the reaction ScBr2* + H* → ScBr* + HBr* on Sc/Si-terminated ScSi(010) (axes c < a < b) by r2SCAN+rVV10//rev-vdW-DF2 (remark: the same calculation in rev-vdW-DF2 missed its lab check; no saddle, and the path may rise further; the top lies below the separated reactants or products) => peak energy of the proposed reaction pathway with respect to the separately adsorbed reactants 3.22 eV
H2O_ad + Cl_ad → HCl_ad + OH_ad on HfSi(210) (Si-terminated, b < c < a) by RPBE//rev-vdW-DF2 (remark: freeing the products takes more than this barrier; no saddle was found on the path; a reactant or product has no intact minimum) => peak energy of the proposed reaction pathway with respect to the separately adsorbed reactants 1.11 eV